Calculated properties

RPBE//r2SCAN+rVV10 predicts that the etch step *PtF2 + *F → PtF3(g) (the Pt is an adatom, and takes F from the terrace) on Pt(111) with 3.7 F per nm² on its terrace (1.07 nm² cell) (remark: not checked against measurements; its electronic state is in doubt) has a ΔE$_{rxn}$ (to adsorbed products) of -0.43 eV. scalar-relativistic r2SCAN gives the O + W system (two neutral atoms in free space) (in the lowest electronic state located) an energy of the next electron configuration found above the lowest at 0.2 Å separation of 0.61 eV, an energy of the next electron configuration found above the lowest at 0.25 Å separation of 0.54 eV, an energy of the next electron configuration found above the lowest at 0.3 Å separation of 0.80 eV, an energy of the next electron configuration found above the lowest at 0.7 Å separation of 0.72 eV, an energy of the next electron configuration found above the lowest at 0.8 Å separation of 0.55 eV and an energy of the next electron configuration found above the lowest at 0.9 Å separation of 0.83 eV. PBE0-D3(BJ)//ωB97X-D3(BJ) gives the gas-phase ion-pair formation e⁻ + SiCpF → SiF⁺ + Cp⁻ + e⁻ (remark: not checked against measurements) a 0 K thermochemical threshold energy of 9.10 eV. LDA gives Sc-substituted GaN (layered hexagonal, no buckling allowed, 50 cation% Sc in total, packed plane by plane into adjoining basal planes) (σ = 0, Ga$_{24}$Sc$_{24}$N$_{48}$ supercell) (remark: not checked against measurements) a relative energy with respect to the wurtzite phase of 61.5 meV per formula unit. ωB97M-V/SMD//B3LYP-D4 gives the first transition state in the aqueous oxidation of the Si-H bond of Si(OH)-H on an edge of a ten-atom cage cut from silicon and capped with H, as on a (100) face (a cluster model of silicon) by HO2⁻ (3 further explicit waters, etchant at 1 mol/L, multistep oxidation; at this point: Si-O forms) a Si(central)–H(leaving) Wiberg index of 0.82, an IAO charge on the central Si atom of 0.76 e, a partial charge on the leaving hydrogen from intrinsic atomic orbital analysis of -0.22 e and a Wiberg bond order (WBO) of the forming silicon–oxygen bond of 0.20. HSE06-D3(BJ)//r2SCAN+rVV10 predicts that the reaction O-H* + MoO2Cl2 → O-MoO2Cl* + HCl at a full inhibitor layer of hexamethyldisilazane (bound by SiMe3(NHSiMe3) + H* → SiC3H9* + SiC3H11N; 2.8 per nm²) on amorphous SiO$_{2}$ with 4.1 OH/nm² (surface cell area 1.45 nm²) (remark: not checked against measurements; one patch of a glass that a learned potential made; the slab has a lower form) has an E$_{TS}$ relative to the separated reactants of 0.70 eV, an energy barrier with respect to the adsorbed state of 1.24 eV, a ΔE, separated reactants → adsorbed products of 0.00 eV and a reaction energy to the fully separated products, referenced to the separated reactants of 0.20 eV. RPBE//rev-vdW-DF2 gives the reaction SiHN(C(CH3)(NCH3))(CH3)* → SiN(C(CH3)(NCH3))(CH3)* + H* on Ni/Si-terminated NiSi(111) (remark: the surface itself rearranges; the top lies below the separated reactants or products) a forward barrier E$_{a}$,fwd, referenced to the adsorbed reactant of -0.35 eV. LAK on r2SCAN geometries gives an O atom (bonded to 3 In and 1 Ga; 2.78 Å from the defect) at interstitial H (charge +1; as a hydroxyl; nearest metals In at 2.6 Å, In at 2.6 Å, In at 2.8 Å, Ga at 3.3 Å and In at 3.3 Å) in amorphous InGaZnO$_{4}$ (remark: such values missed their lab check; a learned potential made the glass) a ¹⁷O quadrupole coupling C_Q (eQV_zz/h) of 1.86 MHz. r²SCAN gives a Zn atom (with a share of the trapped electrons; neighbours O at 1.98, 2.04 and 2.08 Å; nearest metal Zn at 2.71 Å; 1.64 Å from the defect) at an O vacancy (charge 0; the missing O was bonded to 1 In and 2 Zn; nearest metals Zn at 1.6 Å, Zn at 1.7 Å, In at 1.9 Å, Zn at 3.0 Å and Zn at 3.0 Å) in amorphous multicomponent oxide with In, Ga and Zn cations in a mole ratio of 1:3:6 (remark: such values missed their lab check; a learned potential made the glass) a C_Q (e²qQ/h) of ⁶⁷Zn of 12.9 MHz and a quadrupolar asymmetry parameter η$_{Q}$ of 0.63. LDA + Landauer transport predicts that Mn at the Σ7 (111) twist grain boundary in fcc Cu (substituting for Cu, 0.86 solute atoms per nm²) (remark: the same calculation in r2SCAN missed its lab check on pure metals' clean boundaries; the solute changed the boundary's structure; the functionals differ widely on the added resistance; what a magnetic solute adds depends strongly on the functional; may not be converged) has an increase in resistance-area product over the clean boundary of 0.027 fΩ m², a resistance–area product (RA) of 0.131 fΩ m², a mean reflection coefficient for electrons of 12.7 % and a Landauer conductance divided by cross-sectional area of 0.9742 ×10¹⁵ S/m². RPBE//rev-vdW-DF2 predicts that the reaction 4/3 AlH3(N(CH3)3)(g) + 1/2 [RuCl4]2(g) → Ru(s) + 4/3 AlCl3(g) + 4/3 N(CH3)3(g) + 2 H2(g) (remark: this method missed its lab check, putting depositions too far uphill) has a reaction energy from total electronic energies of -5.73 eV, a reaction free energy ΔG(T = 200 °C, p$_{i}$ = 1 bar for each gas) of -7.54 eV, a reaction free energy ΔG(T = 300 °C, p$_{i}$ = 1 bar for each gas) of -7.89 eV and a reaction free energy ΔG(T = 400 °C, p$_{i}$ = 1 bar for each gas) of -8.23 eV. HSE06 predicts that a B-vacancy complex in diamond-cubic Ge (at the measured lattice, charge 0, spin 1/2, about Cs symmetry, nucleus: Ge with 4 Ge at 2.45 to 2.46 Å, 4.09 Å from the atom with the most spin) (remark: sensitive to the k-mesh; rough, as it's sensitive to the k-mesh; the isotropic part lacks core polarization) has a ⁷³Ge Fermi contact hyperfine interaction of -13.6 MHz and an anisotropic ⁷³Ge hyperfine coupling constant b (A∥ = a + 2b) of -2.06 MHz.